a-C:H with 36 at.% H (modeled as C96H54), one H2 molecule | transition-state theory on PBE0-D3(BJ) on r²SCAN+rVV10 geometries (remark: the same calculation in r2SCAN+rVV10 missed its lab check on average over such films; the glass is a bond-switching model; uncertain by an order of magnitude or more; a real film may be far more permeable) | log10 permeability in mol/(m s Pa) at 25 °C (dilute-gas limit, median of 5 cells): -23.7 | log10 permeability in mol/(m s Pa) at 200 °C (dilute-gas limit, median of 5 cells): -19.9 | log10 permeability in mol/(m s Pa) at 400 °C (dilute-gas limit, median of 5 cells): -17.9
organosilicate glass (SiCOH) with two methyl groups to three Si (modelled as Si27C18O45H54), one Ne atom, at one cell's bottleneck, centred 1.65 Å from the nearest atom of the undisturbed glass, closest contact Ne to H 2.28 Å | transition-state theory on r²SCAN+rVV10 (remark: not checked against measurements; the glass is a bond-switching model; the top is approximate, as no saddle converged; uncertain by an order of magnitude or more; a real film may be far more permeable) | common logarithm of that cell's permeation coefficient in mol/(m s Pa) for a dilute gas at 25 °C: -13.6 | common logarithm of that cell's permeation coefficient in mol/(m s Pa) for a dilute gas at 200 °C: -13.4 | common logarithm of that cell's permeation coefficient in mol/(m s Pa) for a dilute gas at 400 °C: -13.2
amorphous SiO2 of low density, one triplet O2 molecule | transition-state theory on r²SCAN on r²SCAN+rVV10 geometries (remark: not checked against measurements; the glass is a bond-switching model; the search can miss sites where the gas takes an electron or reacts; uncertain by an order of magnitude or more; a real film may be far more permeable; in some cells the top is approximate, as no saddle converged, or what the saddle joins is unconfirmed) | log10 permeability in mol/(m s Pa) at 25 °C (dilute-gas limit, median of 5 cells): -13.0 | log10 permeability in mol/(m s Pa) at 200 °C (dilute-gas limit, median of 5 cells): -13.0 | log10 permeability in mol/(m s Pa) at 400 °C (dilute-gas limit, median of 5 cells): -12.9 | log10 permeability in mol/(m s Pa) at 900 °C (dilute-gas limit, median of 5 cells): -12.7
amorphous silicon oxycarbide with 9% C and no H (modelled as Si42C10O64), one CO2 molecule | transition-state theory on PBE0-D3(BJ) on r²SCAN+rVV10 geometries (remark: not checked against measurements; the glass is a bond-switching model; for the intact gas, which may also react with the glass; uncertain by an order of magnitude or more; a real film may be far more permeable; in some cells one of the path's saddles is unconfirmed, so the barrier may be too low) | log10 permeability in mol/(m s Pa) at 200 °C (dilute-gas limit, median of 5 cells): -20.6 | log10 permeability in mol/(m s Pa) at 400 °C (dilute-gas limit, median of 5 cells): -19.0 | log10 permeability in mol/(m s Pa) at 900 °C (dilute-gas limit, median of 5 cells): -17.3
phosphorus-doped oxide (PSG) with 1 P per 8 Si (Si32P4O74 cell), one Kr atom, bottleneck geometry for a single cell: centre to nearest atom of the empty glass 2.29 Å, ring composition 9 Si, 1 P and 10 O, shortest guest–glass separation Kr···O 2.78 Å | transition-state theory on r²SCAN+rVV10 (remark: not checked against measurements; the glass is a bond-switching model; uncertain by an order of magnitude or more; a real film may be far more permeable) | common logarithm of that cell's permeation coefficient in mol/(m s Pa) for a dilute gas at 25 °C: -40.3 | common logarithm of that cell's permeation coefficient in mol/(m s Pa) for a dilute gas at 200 °C: -30.7 | common logarithm of that cell's permeation coefficient in mol/(m s Pa) for a dilute gas at 400 °C: -25.8 | common logarithm of that cell's permeation coefficient in mol/(m s Pa) for a dilute gas at 900 °C: -20.9